Calculated properties

Crystal  System  Theory  Remark  Ta 4f7/2 core-level binding energy relative to EF (calibrated against one experimental peak) [eV]  ΔBE(Ta 4f7/2) vs. the substrate peak [eV]
bare Ta(110)  surface Ta atom (bonded to 10 Ta, and to N of the adsorbate; 0.3 Å above the adsorbate-free surface's top heavy atom; one of 2 alike) beside intact adsorbed SiMe2(NMe2)2, coverage 0.81 per nm²  PBEsol ΔSCF on r2SCAN+rVV10 geometries  its lab check passed, but had no case like this; at best metastable, as a reacted form is lower  22.22  0.66